{"compound": "Sn2S2SeTe", "space_group": "No. 156", "system": "(0001) in-plane biaxial strain of +1.5%", "method": "DFT (LDA)", "density of states within about 0.2 eV of the Fermi energy [states/eV per atom]": 0.234, "ΔE vs. the undeformed cell [meV atom⁻¹]": 3.708, "mean in-plane stress (negative in compression) [GPa]": 1.671}
{"compound": "SrRuO3", "space_group": "No. 140", "system": "uniaxial strain ∥ [100]: +1.2%", "experimental value": "unstrained SrRuO3 (orthorhombic perovskite, Pnma): saturation moment per atom = 0.28 μB", "method": "DFT-r2SCAN", "magnetization M [μB per atom]": 0.4}
{"compound": "Sn3GeSi2N8", "space_group": "Pm", "system": "+1.5% biaxial strain in the (010) plane", "method": "DFT-PBEsol", "ΔE vs. the undeformed cell [meV atom⁻¹]": 5.781, "mean in-plane stress (negative in compression) [GPa]": 4.690}
{"compound": "MnSe", "space_group": "No. 194", "method": "DFT (LDA)", "bulk modulus B [GPa]": 66}
{"compound": "SnSSe", "space_group": "P3m1", "method": "PBE+D3(BJ)", "cell parameter a [angstrom]": 3.753, "cell parameter along the c axis [angstrom]": 17.89, "ρ [g cm⁻³]": 5.245, "mean NN distance [angstrom]": 2.651}
{"compound": "MnFe2Ni9", "space_group": "No. 164", "method": "PET-OMat-S (machine-learned potential)", "mean atomic volume [Å3/atom]": 11}
{"compound": "NbSF2", "space_group": "P4/mmm", "system": "-4.5% biaxial strain in the (001) plane, other dimensions held", "method": "DFT-PBEsol", "remark": "without LO-TO splitting", "highest-frequency Γ mode without LO–TO splitting [1/cm]": 724}
{"compound": "In2PAs", "space_group": "No. 156", "method": "DFT (LDA)", "remark": "doubtful", "G_VRH [GPa]": 29.01, "Young's modulus (Voigt–Reuss–Hill average) [GPa]": 75.34, "stiffness matrix element C11 [GPa]": 105.2, "stiffness matrix element C12 [GPa]": 48.61, "stiffness matrix element C13 [GPa]": 33.32, "stiffness matrix element C33 [GPa]": 120.7}